Q: What does MGGAC give for LiLaTe2 (space group P-3m1)?
A: The electron band mass is 0.60 m_e.

Task: estimate the r2SCAN result for Na2LaBiSe4 (space group P2/m) (remark: doubtful).
Answer: electron band mass 0.33 m_e